| formula | case | theory | remark | N 1s core-electron binding energy (CEBE) relative to that of N with 2 C and one Hf as bonded neighbors in the free TEMAH molecule [eV] |
|---|---|---|---|---|
| α-cristobalite SiO2(101) with 4.9 single silanols per nm² | N atom (in C12H34HfN4; bonded to H, 2 C and Hf; donating an H bond to O; N-C 1.48 Å, N-Hf 2.30 Å) of reacted Hf(NEtMe)4 (turned into C12H34HfN4 (with H2 from the slab, on O)), coverage 0.61 per nm² | PBEsol ΔSCF on r²SCAN+rVV10 geometries | not checked against measurements; other products may be lower | 2.21 |